Within DFT-r2SCAN, monoclinic Hf$_{2}$TiNi$_{4}$As$_{4}$ (Pm) is found to have a bulk modulus of 150 GPa.

monoclinic La$_{5}$Se$_{5}$S$_{2}$ (C2/m) was studied in r2SCAN+rVV10, where its unscreened plasma energy of free electrons equals 1.78 eV, its least unscreened plasma energy over polarisations equals 0.94 eV, its lowest plasmon equals 0.94 eV, its width of clear window above plasmon equals 0.01 eV, its sunlight absorbed by an opaque piece equals 78 % and its daylight through a 10 nm film equals 81 %.

Within DFT-r2SCAN, monoclinic Ba$_{8}$PdAu$_{2}$P (P2/m) is found to have a mean Bader charge (Ba) of 0.93 e, a mean Bader charge (Pd) of -1.84 e, a mean Bader charge (Au) of -1.82 e and a mean Bader charge (P) of -1.98 e.

In experiments on BaCO3 (Pnma), the density is 4.29 g/cm³ (witherite, specific gravity). Within DFT-r2SCAN, witherite (BaCO$_{3}$) is found to have an energy above hull of 0.0 meV/atom, a cohesive energy of 6.09 eV/atom and a density of 4.30 g/cm³.